Simulation summary

DFT (LDA) gives the (11-20) facet of rhombohedral Mg3N2 [R-3c] (8.1 Å thin film) (remark: doubtful: it includes the strain energy of another functional's geometry) an E_surf of 1.9 J/m^2.
DFT-PBEsol gives the point defect Si_i[0] in orthorhombic ordered Ge0.0625Si0.9375 [Pmm2] (32-atom host supercell) a maximum atomic displacement in the host lattice of 0.153 Å.